Relaxed structures from a DFT study of N on P's site at the In core of the 90° Shockley partial in InP (F-43m)

They can include metastable forms and reference structures, such as a clean host or a free molecule. Learned potentials proposed many of the starting structures, and made any amorphous part.

The defect in the dipole's cell (In288NP287), relaxed in r2SCAN:
576
Lattice="20.4103 -20.5032 0.021 22.9027 20.5032 -0.0398 0 0 16.707" pbc="T T T"
P 11.418 -10.66 0.022
P 21.141 -7.266 0.004
P 28.303 -7.271 0.001
In 23.551 -6.406 0.003
In 30.702 -6.437 0.023
In 8.948 -6.341 0.008
P 30.782 -3.868 0.01
P 37.692 -3.929 -0.001
P 23.697 -3.843 -0.002
In 3.967 -2.971 0.002
In 18.932 -2.987 -0.001
P 19.358 -0.452 -0.009
In 8.169 0.424 0.006
P 36.882 2.941 -0.007
P 22.066 2.987 -0.01
In 17.353 3.897 -0.01
In 24.483 3.866 -0.012
P 17.435 6.441 0.004
P 24.598 6.422 -0.006
P 31.884 6.366 0.039
In 19.827 7.279 -0.005
In 27.018 7.272 0
In 34.309 7.259 -0.006
P 12.648 9.793 -0.012
P 19.84 9.831 0.003
P 27.054 9.833 -0.006
In 15.042 10.625 0.034
In 22.235 10.695 -0.01
In 29.473 10.696 0.006
P 22.184 13.253 -0.016
P 29.442 13.259 -0.017
In 17.391 14.025 -0.003
In 24.589 14.109 -0.023
In 19.638 17.495 -0.032
P 3.536 -0.435 0.056
In 31.868 3.786 0.114
P 15.006 13.175 0.089
In 14.536 0.592 0.191
In 33.184 -3.089 0.289
P 33.931 -0.615 0.902
In 12.037 0.596 1.438
P 36.004 -0.626 1.743
P 12.748 -3.708 1.919
In 12.671 -6.286 2.025
P 30.051 -0.497 2.007
In 25.384 0.446 1.993
In 40.851 0.451 2.036
P 11.413 3.036 2.016
In 6.77 3.886 1.986
In 13.775 3.94 2.048
In 9.069 7.285 2.031
In 23.227 17.516 2.046
P 22.844 20.062 2.04
P 17.649 -17.501 2.082
In 20.07 -16.65 2.079
P 19.928 -14.097 2.087
P 27.093 -14.072 2.059
In 15.037 -13.263 2.099
In 22.338 -13.251 2.083
P 15.04 -10.683 2.094
P 22.296 -10.694 2.084
P 29.45 -10.677 2.079
In 24.701 -9.85 2.077
In 31.86 -9.899 2.09
In 17.469 -9.824 2.096
In 10.214 -9.748 2.113
P 31.845 -7.36 2.095
P 17.52 -7.257 2.101
P 24.729 -7.289 2.082
P 10.227 -7.16 2.096
In 19.948 -6.407 2.095
In 27.122 -6.427 2.085
P 27.228 -3.867 2.076
P 5.224 -3.807 2.103
P 20.101 -3.846 2.099
In 36.514 -3.14 2.103
In 22.526 -2.974 2.084
In 29.623 -3.041 2.094
In 7.648 -2.902 2.132
In 15.276 -2.923 2.056
P 15.898 -0.436 2.115
P 22.944 -0.431 2.061
In 4.785 0.432 2.124
In 18.272 0.426 2.107
P 4.405 2.976 2.06
P 18.492 2.984 2.08
P 25.704 2.994 2.065
In 35.551 3.727 2.082
In 28.159 3.828 2.073
In 20.887 3.852 2.082
P 35.511 6.325 2.07
P 21.002 6.41 2.086
P 28.242 6.397 2.082
P 13.838 6.474 2.082
In 30.676 7.248 2.131
In 16.242 7.261 2.094
In 23.402 7.281 2.084
P 16.245 9.807 2.116
P 23.436 9.841 2.082
P 30.706 9.83 2.095
In 18.636 10.661 2.094
In 25.846 10.703 2.081
P 18.586 13.215 2.094
P 25.812 13.265 2.071
In 20.972 14.088 2.075
In 28.228 14.136 2.075
P 20.839 16.645 2.057
In 34.226 -6.54 2.224
P 7.239 -0.363 2.232
P 33.037 2.888 2.252
P 34.167 -4.001 2.411
In 32.352 0.419 2.652
P 12.306 -0.414 3.837
In 28.828 0.429 4.039
In 37.087 0.432 3.992
P 13.859 -7.176 4.148
In 11.64 -2.879 4.083
P 26.444 -0.441 4.131
P 39.566 -0.433 4.055
In 1.137 0.435 4.147
P 14.911 2.974 4.124
P 36.866 2.977 4.148
P 7.861 3.114 4.143
In 39.314 3.841 4.129
In 10.254 3.939 4.115
P 10.257 6.481 4.12
P 24.438 16.653 4.141
In 19.64 17.529 4.133
P 21.246 -17.517 4.179
In 23.649 -16.662 4.182
P 16.288 -14.102 4.179
P 23.517 -14.111 4.178
In 18.714 -13.252 4.178
In 25.915 -13.268 4.172
P 11.419 -10.667 4.194
P 18.687 -10.691 4.177
P 25.863 -10.715 4.175
In 28.254 -9.875 4.172
In 13.835 -9.76 4.17
In 21.104 -9.841 4.176
P 21.146 -7.281 4.175
P 28.25 -7.333 4.176
In 30.661 -6.594 4.189
In 16.311 -6.36 4.182
In 23.556 -6.425 4.173
In 9.029 -6.226 4.192
P 30.642 -4.07 4.167
P 23.692 -3.863 4.168
P 37.705 -3.902 4.204
P 16.429 -3.797 4.189
P 9.062 -3.62 4.196
In 3.94 -2.985 4.183
In 18.897 -2.964 4.179
In 26.092 -2.989 4.163
P 3.54 -0.443 4.169
P 19.354 -0.432 4.237
In 14.701 0.401 4.19
In 21.785 0.435 4.179
P 22.074 2.988 4.168
P 29.356 2.95 4.184
In 17.3 3.829 4.165
In 24.494 3.857 4.156
P 17.404 6.389 4.182
P 24.612 6.42 4.166
P 31.88 6.359 4.243
In 19.799 7.248 4.174
In 34.311 7.248 4.163
In 12.653 7.288 4.17
In 27.032 7.284 4.166
P 12.642 9.828 4.176
P 19.828 9.805 4.178
P 27.079 9.854 4.164
In 15.05 10.613 4.212
In 22.222 10.678 4.171
In 29.5 10.74 4.174
P 22.175 13.236 4.163
P 29.508 13.322 4.158
In 17.395 14.044 4.189
In 24.576 14.098 4.157
In 31.85 3.779 4.333
P 15.028 13.153 4.266
In 8.356 0.598 4.367
In 32.927 -3.124 4.49
P 32.252 -0.634 5.129
In 10.836 0.587 5.644
P 30.173 -0.632 5.95
P 36.12 -0.5 6.135
In 40.822 0.436 6.146
In 29.583 -3.128 6.241
In 25.355 0.46 6.247
P 11.419 3.036 6.179
In 13.808 3.857 6.228
In 28.125 3.858 6.245
P 13.831 6.414 6.241
In 9.073 7.272 6.225
P 25.803 13.247 6.243
In 20.973 14.096 6.249
In 28.217 14.114 6.24
P 20.836 16.656 6.225
In 23.225 17.527 6.228
P 22.852 20.078 6.192
P 17.626 -17.512 6.266
In 20.055 -16.663 6.28
P 19.917 -14.106 6.273
P 27.092 -14.077 6.282
In 22.33 -13.261 6.275
In 15.078 -13.218 6.266
P 15.056 -10.651 6.254
P 22.287 -10.702 6.271
P 29.452 -10.683 6.263
In 24.693 -9.86 6.273
In 31.855 -9.88 6.291
In 10.216 -9.752 6.282
In 17.485 -9.813 6.261
P 17.532 -7.254 6.254
P 24.715 -7.3 6.269
P 31.845 -7.339 6.301
P 10.226 -7.164 6.282
In 27.11 -6.455 6.267
In 19.958 -6.407 6.26
In 12.67 -6.293 6.261
P 20.107 -3.85 6.254
P 27.191 -3.9 6.263
P 5.203 -3.836 6.264
P 12.738 -3.71 6.265
In 22.531 -2.983 6.255
In 36.506 -3.048 6.275
In 7.615 -2.909 6.268
In 15.244 -2.907 6.301
P 6.991 -0.422 6.306
P 22.949 -0.442 6.263
In 4.622 0.426 6.295
In 18.105 0.432 6.31
P 4.394 2.982 6.266
P 18.461 2.979 6.266
P 25.685 3.005 6.254
In 20.872 3.838 6.255
In 6.77 3.877 6.306
In 35.644 3.85 6.275
P 20.994 6.399 6.261
P 28.232 6.419 6.263
P 35.56 6.411 6.252
In 16.226 7.244 6.272
In 23.398 7.267 6.253
In 30.663 7.274 6.307
P 16.241 9.794 6.298
P 23.432 9.828 6.257
P 30.701 9.848 6.27
In 18.634 10.647 6.267
In 25.843 10.687 6.252
P 18.594 13.199 6.267
In 34.237 -6.531 6.369
P 15.641 -0.369 6.42
P 33.223 2.946 6.431
P 34.19 -3.986 6.486
In 33.842 0.468 6.823
P 10.559 -0.439 8.017
In 29.127 0.438 8.193
In 37.358 0.406 8.168
In 28.276 -9.827 8.347
P 13.894 -7.223 8.326
In 16.337 -6.393 8.348
P 16.484 -3.839 8.344
P 23.697 -3.844 8.348
In 18.93 -2.987 8.349
In 26.102 -2.961 8.343
In 11.269 -2.9 8.258
P 19.351 -0.451 8.349
P 39.743 -0.453 8.276
P 26.641 -0.432 8.261
In 21.758 0.437 8.331
P 36.882 2.94 8.344
P 22.064 2.987 8.344
P 29.391 2.98 8.311
In 10.282 3.886 8.28
In 24.481 3.866 8.341
In 39.299 3.855 8.321
P 10.251 6.437 8.308
P 24.597 6.421 8.348
In 12.649 7.244 8.327
In 34.309 7.26 8.345
P 12.647 9.787 8.341
P 27.054 9.833 8.347
In 22.234 10.694 8.345
P 22.184 13.252 8.339
P 29.44 13.258 8.339
In 24.588 14.109 8.333
P 24.458 16.665 8.315
In 19.637 17.494 8.321
P 21.27 -17.513 8.375
In 23.687 -16.662 8.405
P 16.285 -14.089 8.359
P 23.526 -14.108 8.37
In 25.927 -13.263 8.386
In 18.708 -13.238 8.359
P 11.418 -10.659 8.374
P 18.678 -10.677 8.356
P 25.887 -10.699 8.366
In 13.846 -9.793 8.35
In 21.095 -9.827 8.355
P 21.14 -7.266 8.354
P 28.303 -7.271 8.356
In 23.551 -6.407 8.352
In 30.702 -6.438 8.378
In 8.947 -6.343 8.376
P 30.782 -3.869 8.364
P 37.692 -3.931 8.352
P 8.842 -3.784 8.385
In 3.967 -2.97 8.362
P 3.53 -0.435 8.418
In 1.108 0.431 8.357
In 8.176 0.422 8.381
P 7.924 2.989 8.418
P 14.957 3.116 8.362
In 17.342 3.898 8.36
P 17.431 6.441 8.363
P 31.884 6.367 8.392
In 19.824 7.279 8.352
In 27.018 7.271 8.354
P 19.839 9.831 8.359
In 15.04 10.622 8.386
In 29.472 10.695 8.361
P 15.005 13.172 8.443
In 17.39 14.023 8.35
In 31.868 3.787 8.465
In 33.184 -3.089 8.643
In 14.521 0.6 8.555
P 33.931 -0.616 9.255
In 12.021 0.604 9.81
P 36.004 -0.628 10.095
P 12.753 -3.709 10.282
In 25.385 0.446 10.345
P 17.63 -17.505 10.44
In 20.044 -16.647 10.443
P 19.918 -14.094 10.445
In 15.034 -13.263 10.449
In 22.327 -13.245 10.45
P 15.039 -10.683 10.444
P 22.289 -10.687 10.441
P 29.448 -10.68 10.432
In 31.858 -9.907 10.444
In 17.467 -9.823 10.446
In 24.691 -9.832 10.439
P 31.845 -7.367 10.449
P 24.724 -7.275 10.438
In 19.948 -6.406 10.444
In 27.121 -6.424 10.439
In 12.675 -6.288 10.383
P 27.228 -3.865 10.43
P 20.101 -3.846 10.449
In 22.526 -2.973 10.433
In 29.623 -3.04 10.448
In 15.28 -2.926 10.411
P 30.051 -0.497 10.36
P 22.945 -0.43 10.411
In 40.842 0.448 10.39
P 11.34 3.026 10.408
P 18.492 2.981 10.438
P 25.706 2.994 10.416
In 35.548 3.726 10.432
In 28.161 3.829 10.426
In 13.717 3.93 10.435
In 20.888 3.851 10.437
P 35.51 6.324 10.421
P 21.003 6.409 10.44
P 28.243 6.397 10.435
P 13.821 6.463 10.439
In 9.056 7.285 10.387
In 23.403 7.283 10.438
P 23.44 9.844 10.436
P 30.707 9.83 10.449
In 18.628 10.655 10.449
In 25.85 10.709 10.434
P 18.582 13.209 10.449
P 25.821 13.273 10.425
In 20.968 14.083 10.43
In 28.238 14.154 10.429
P 20.834 16.64 10.41
In 23.222 17.511 10.401
P 22.833 20.056 10.395
P 27.114 -14.149 10.467
In 10.216 -9.752 10.468
P 17.52 -7.257 10.45
P 10.232 -7.165 10.455
P 5.241 -3.784 10.462
In 36.513 -3.142 10.456
In 7.659 -2.846 10.523
P 15.88 -0.435 10.479
In 4.77 0.434 10.486
In 18.259 0.424 10.465
P 4.485 2.987 10.482
In 30.677 7.248 10.485
In 16.229 7.252 10.452
P 16.237 9.799 10.471
In 34.224 -6.544 10.577
P 7.242 -0.287 10.632
P 33.035 2.888 10.604
In 6.916 3.784 10.668
P 34.165 -4.004 10.764
In 32.353 0.419 11.005
P 12.268 -0.402 12.21
In 37.082 0.429 12.345
In 11.645 -2.875 12.443
P 39.559 -0.439 12.409
In 28.829 0.43 12.392
P 21.227 -17.522 12.533
In 23.625 -16.668 12.539
P 16.279 -14.102 12.532
P 23.517 -14.11 12.532
In 25.917 -13.253 12.521
In 18.702 -13.247 12.531
P 11.421 -10.672 12.547
P 18.68 -10.687 12.53
P 25.856 -10.704 12.528
In 28.25 -9.873 12.523
In 13.837 -9.763 12.524
In 21.095 -9.833 12.529
P 21.143 -7.274 12.528
P 28.249 -7.331 12.529
P 13.864 -7.179 12.503
In 30.661 -6.595 12.542
In 16.315 -6.364 12.535
In 23.549 -6.411 12.526
In 9.031 -6.226 12.546
P 30.642 -4.07 12.52
P 23.689 -3.853 12.521
P 16.434 -3.801 12.541
In 3.933 -2.986 12.537
In 18.902 -2.968 12.532
In 26.092 -2.987 12.516
P 3.522 -0.451 12.523
P 26.445 -0.439 12.484
In 1.124 0.43 12.501
In 21.788 0.434 12.53
P 14.901 2.971 12.483
P 22.081 2.987 12.519
P 29.356 2.951 12.537
P 36.853 2.974 12.502
N 7.921 3.156 12.513
In 17.293 3.826 12.518
In 39.296 3.841 12.482
In 10.022 3.867 12.472
In 24.499 3.858 12.509
P 10.206 6.423 12.47
P 17.402 6.385 12.535
P 24.615 6.422 12.518
In 12.612 7.242 12.523
In 19.797 7.245 12.527
In 34.312 7.244 12.517
In 27.034 7.287 12.52
P 12.622 9.792 12.529
P 19.826 9.802 12.531
P 27.081 9.857 12.518
In 22.221 10.676 12.524
In 29.502 10.744 12.528
P 22.174 13.234 12.517
P 29.511 13.328 12.511
In 17.386 14.034 12.542
In 24.576 14.095 12.51
P 24.434 16.648 12.494
In 19.634 17.523 12.486
P 37.699 -3.91 12.558
P 9.075 -3.62 12.553
P 19.357 -0.435 12.587
In 14.676 0.401 12.555
P 31.88 6.358 12.596
In 15.031 10.593 12.566
P 15.018 13.137 12.619
In 8.325 0.921 12.696
In 31.851 3.778 12.686
In 32.927 -3.125 12.843
P 32.252 -0.634 13.482
In 10.814 0.663 13.99
P 30.173 -0.631 14.303
In 6.902 3.797 14.351
P 36.12 -0.501 14.49
In 40.815 0.433 14.499
P 11.378 3.105 14.502
P 22.843 20.072 14.546
P 17.607 -17.516 14.615
In 20.027 -16.661 14.622
P 19.908 -14.104 14.622
P 27.112 -14.141 14.581
In 22.319 -13.254 14.615
In 15.076 -13.219 14.622
P 15.055 -10.653 14.609
P 22.28 -10.695 14.621
P 29.449 -10.68 14.613
In 31.853 -9.883 14.642
In 10.218 -9.757 14.635
In 17.483 -9.813 14.617
In 24.682 -9.84 14.616
P 17.533 -7.254 14.61
P 24.71 -7.285 14.619
P 10.232 -7.169 14.631
In 27.109 -6.452 14.62
In 19.958 -6.406 14.616
In 12.675 -6.296 14.615
P 27.191 -3.898 14.616
P 5.218 -3.815 14.612
P 20.108 -3.85 14.61
P 12.746 -3.713 14.618
In 29.584 -3.126 14.594
In 22.532 -2.981 14.612
In 36.505 -3.05 14.629
In 7.622 -2.853 14.589
P 7.014 -0.351 14.589
P 22.952 -0.441 14.616
In 4.622 0.422 14.636
In 25.357 0.461 14.6
P 4.473 2.984 14.556
P 18.473 2.976 14.609
P 25.687 3.006 14.608
In 20.881 3.838 14.604
In 35.641 3.849 14.633
In 13.785 3.879 14.567
In 28.127 3.859 14.599
P 13.829 6.427 14.594
P 20.998 6.4 14.612
P 28.233 6.42 14.616
P 35.559 6.41 14.608
In 16.226 7.248 14.623
In 9.062 7.28 14.569
In 23.401 7.27 14.605
P 23.436 9.831 14.609
P 30.702 9.848 14.623
In 18.632 10.647 14.619
In 25.847 10.693 14.606
P 18.592 13.199 14.62
P 25.811 13.255 14.596
In 20.971 14.094 14.601
In 28.226 14.13 14.594
P 20.832 16.653 14.578
In 23.221 17.523 14.579
P 31.844 -7.342 14.653
In 34.235 -6.534 14.721
In 15.252 -2.914 14.653
In 18.112 0.429 14.659
In 30.664 7.274 14.66
P 16.239 9.796 14.651
P 34.19 -3.988 14.84
P 15.649 -0.376 14.766
P 33.22 2.944 14.786
In 33.842 0.467 15.177
P 10.554 -0.424 16.343
In 29.127 0.438 16.547
In 37.358 0.406 16.523
In 11.268 -2.889 16.596
P 39.743 -0.452 16.634
P 26.641 -0.432 16.616
P 7.928 2.991 16.583
In 10.284 3.903 16.64
P 21.268 -17.514 16.691
In 23.684 -16.664 16.671
P 16.285 -14.089 16.714
P 23.526 -14.109 16.697
In 25.925 -13.259 16.664
In 18.709 -13.238 16.713
P 18.679 -10.677 16.712
P 25.886 -10.696 16.689
In 13.846 -9.795 16.706
In 21.095 -9.827 16.71
In 28.277 -9.827 16.7
P 13.896 -7.226 16.681
In 16.338 -6.394 16.704
P 8.844 -3.782 16.701
P 16.486 -3.841 16.701
In 26.102 -2.961 16.698
In 1.112 0.431 16.701
In 21.763 0.437 16.684
P 29.391 2.98 16.666
P 14.972 3.108 16.677
In 39.299 3.855 16.679
P 10.25 6.451 16.654
In 12.65 7.251 16.685
P 24.457 16.665 16.666
